DFT results

fluorinated α-Al2O3(0001), with 15.3 bridging F per nm², then modified (O replaced by 2 F: 2.2 per nm²), recoil ejection of AlF from the surface, kick along the outward normal to the group AlF as a whole, which has 4 Al-F bonds to the surface and whose Al lies 1.34 Å below the highest atom, 1.37 nm² cell at 0 K, one trajectory after a recoil of 13.36 eV, the departing fragment being the kicked atoms with any ligands that hung on them, less any that have broken away | r2SCAN molecular dynamics | maximum decelerating force on the outgoing fragment: 5.56 eV/Å | upward displacement of the departing fragment at the peak retarding force: 1.11 Å